Calculated properties

- gas-phase reaction Zr(N(CH3)2)4 + Si(NH2)4 → Zr(N(CH3)2)3(NH2) + Si(NH2)3(N(CH3)2), second reactant: a molecular model of an amino group; surface modeled: silicon nitride: ωB97X-D3(BJ) R_Zr–N (reacting bond in reactant 1) 2.05 Å, Mayer bond order of the first reactant's reacting zirconium–nitrogen bond 0.90, q_Hirshfeld(Zr) in the first reactant 0.67 e, second reactant's reacting Si–N bond length 1.72 Å, MBO(Si–N) for the reacting bond in the second reactant 1.18, Hirshfeld partial charge on the Si atom of the second reactant 0.46 e